Mg5Zn2AlSbTe7 (space group No. 25)
functional: r2SCAN+rVV10
shear modulus: 17 GPa
Young's modulus: 45 GPa

Ac3AuSiSe7 (space group P63)
functional: r2SCAN+rVV10
formation energy: -1.7 eV per atom

Mg3AsP (space group No. 156)
functional: DFT-HSE06
complexity factor of the holes in HSE06: 2.3
hole mass in HSE06, in the lightest direction: 0.14 mₑ
hole mass in HSE06, in the heaviest direction: 1.39 mₑ
least vertical distance from the holes' band to the next, near its edge, in HSE06: 0.31 eV
assured complexity factor of the holes in HSE06: 2.3
assured density-of-states mass of the holes in HSE06: 0.62 mₑ

TiW2Cr2Co5Ge5(010) slab (space group No. 44)
functional: DFT-r2SCAN
remark: on (010), N next to Co and Cr, H to Co
barrier to splitting adsorbed NH3 in r2SCAN: 0.60 eV
transition-state energy for splitting NH3 in r2SCAN: -0.4 eV

Rb2Ta3Ru8In2Sn5 (space group No. 123)
functional: r2SCAN+rVV10
density: 10.36 g/cm³
energy above competing phases: 49 meV/atom
cohesive energy: 5.45 eV/atom
states at Fermi level: 0.23 per eV per atom

Ta2CBi2(0001) slab (space group No. 166)
functional: r2SCAN+rVV10
work function: 3.9 eV

GdAl2(311) slab (space group No. 227)
functional: DFT-r2SCAN
work function: 3.6 eV

LiCuTa2S4 (space group No. 11)
functional: DFT-r2SCAN
volume: 16 Å³ per atom

MgAl2O4 (space group I41/amd), (001) surface
functional: DFT-r2SCAN
remark: may be polar
surface energy: 2.2 J/m²
experimental value: MgAl2O4 (spinel, Fd-3m): mean surface energy = 1.8 J/m² (surface enthalpy, average over faces, derived indirectly, oxide melt solution calorimetry)

LiCrF6 (space group No. 2)
functional: r2SCAN+U+rVV10
volume: 13 Å³ per atom

Cd2CoTeO6 (space group No. 14)
functional: DFT-HSE06
theoretical band gap: 2.2 eV

Y6Pd16Ga7 (space group No. 225), carbon in an interstitial position
functional: DFT-r2SCAN
binding energy of one added C atom: 0.43 eV
volume that one added C atom takes up: -3.8 Å³
change of the cell's net moment with one C atom added: 0.00 μB